First-principles data

With PET-OMat-S (machine-learned potential), we obtain for AlAuS3(010) surface (space group Cc) (5.6 Å thick layer) a surface energy of 0.16 J/m².

With DFT (PBE), we obtain for Al2CTe(11-20) surface (space group R3m) (5.4 Å thick layer) a surface energy of 0.67 J/m².

Calculations on CdZn(11-20) surface (space group P-6m2) (7.3 Å thick layer) with PET-OMat-S (machine-learned potential) yield a surface energy of 0.47 J/m².

Calculations on the (010) surface of IrCu5Al4 (space group C2/m) (6.0 Å film) with DFT (PBE) (remark: doubtful: it includes the strain energy of another functional's geometry) yield a surface energy of 1.32 J/m².